First-principles data

1. Ag7Pb (space group Fm-3m, #225): vdW-DF-C09 (remark: doubtful: the k-mesh, or the interpolation on it, may be too coarse) density of states within about 0.2 eV of the Fermi level 0.274 states/eV per atom
2. HfTi4C4P (space group I4/mmm, #139): LDA density of states within about 0.2 eV of the Fermi level 0.254 states/eV per atom